DFT results

amorphous 5:1:6 indium-gallium-zinc oxide, metal atom (of those within 4 Å) whose 1s level changes most at an O vacancy (charge +2) by LAK on r²SCAN geometries (remark: such values missed their lab check; a learned potential made the glass; some sites include a lasting rearrangement of the glass) -> size of the quadrupole coupling C_Q of ⁶⁷Zn (mean over 14 sites where that is Zn) 37.7 MHz, size of the quadrupole coupling C_Q of ⁶⁷Zn (lowest of 14 sites where that is Zn) 15.8 MHz, size of the quadrupole coupling C_Q of ⁶⁷Zn (highest of 14 sites where that is Zn) 58.4 MHz, scatter (1σ) of the size of the quadrupole coupling C_Q of ⁶⁷Zn (over 14 sites where that is Zn) 16.4 MHz, size of the quadrupole coupling C_Q of ⁶⁷Zn (mean over the 5 sites where it's bonded to 3 O) 54.1 MHz, size of the quadrupole coupling C_Q of ⁶⁷Zn (mean over the 8 sites where it's bonded to 4 O) 30.1 MHz
bare (101) surface of anatase TiO2, C atom (bonded to N and 2 C; C-N 1.35 Å, C-C 1.40 to 1.41 Å) of intact adsorbed benzotriazole, θ = 0.86 nm⁻² by r²SCAN ΔSCF on r²SCAN+rVV10 geometries (remark: not checked against measurements) -> core-level C 1s binding-energy shift (relative to C bonded to N and 2 C in gaseous benzotriazole, 1.36, 1.39 and 1.41 Å from its heavy neighbours) -0.30 eV, initial-state part of the C 1s shift (relative to C bonded to N and 2 C in gaseous benzotriazole, 1.36, 1.39 and 1.41 Å from its heavy neighbours) 0.77 eV, final-state (screening) part of the C 1s shift (relative to C bonded to N and 2 C in gaseous benzotriazole, 1.36, 1.39 and 1.41 Å from its heavy neighbours) -1.07 eV
amorphous InGaO_x (In/Ga = 2/1), O atom (bonded to 3 In and 1 Ga; 3.45 Å from the defect) at an O vacancy (charge +2; the missing O was bonded to 4 In; nearest metals In at 2.1 Å, In at 2.2 Å, In at 2.4 Å, In at 2.7 Å and In at 3.2 Å) by r²SCAN (remark: not checked against measurements; a learned potential made the glass; without the cell's charged background, about 0.2 eV higher per unit of positive charge; with the core hole its sign may differ) -> initial-state O 1s binding-energy shift (relative to its element's mean in the defect-free film) -0.05 eV, initial-state O 1s binding-energy shift (relative to the same atom without the defect) -0.39 eV
NiO (bulk) [Fm-3m], etch reaction NiO(s) + 2 HCl(g) + 2 pyridine(g) → NiCl2(py)2(g) + H2O(g) (py = pyridine) by RPBE//r²SCAN+rVV10 (remark: only r2SCAN+rVV10 has a lab check's verdict; a structure isn't fully relaxed; another spin state is close in energy) -> overall reaction energy per atom removed -1.85 eV
hydroxylated α-cristobalite SiO2(101) (single silanols, 4.9 OH/nm²), band of the Si-O stretch of OH bonded to Si (mixed with the bend of OH bonded to Si; motion of the slab's own bonds; 6 modes per cell) at the reacting site before the step O-H* + Mo(NMe2)4 → O-Mo(NMe2)3* + HNMe2, cell area 1.6 nm² by rev-vdW-DF2 -> mean length of the stretching bonds 1.645 Å
a Ga vacancy with added H near the interface of SiO2 on the polar faces of GaN, 3.3 Å into the GaN from interface 1, the Ga face, (0001), of GaN against SiO2 by HISS (remark: one site in one model; a metastable level in HSE06; a broken-symmetry spin state; the same calculation in HSE06 missed its lab check) -> transition level above valence band of GaN (+1/0) 0.89 eV
amorphous InZnO_x (In/Zn = 1/1), O atom (bonded to 2 In and 2 Zn; 3.27 Å from the defect) (the higher in coupling of 2 such) at an O vacancy with one H 4.2 Å away (charge +1; as H on metal; the missing O was bonded to 3 In and 1 Zn; the metals nearest to the vacant site are In at 2.0 Å, In at 2.3 Å, In at 2.5 Å, Zn at 2.6 Å and Zn at 2.6 Å) by HSE06 on r²SCAN geometries (remark: such values missed their lab check; a learned potential made the glass) -> quadrupole coupling C_Q of ¹⁷O 2.72 MHz
Si vacancy defect near the (001) Si/Si4O5N2 interface, 1.0 Å on the silicon side of interface no. 1 by HSE (remark: one site in one model; one charge is only metastable; its rebonding leaves an atom further out short of a bond; this method missed its lab check) -> transition level above valence band of Si (+2/+1) -0.19 eV